Simulation summary

tetragonal lanthanum dicarbide in I4/mmm, (001) surface plane, 9.8 Å thick film by GGA-PBEsol → electron work function 4.21 eV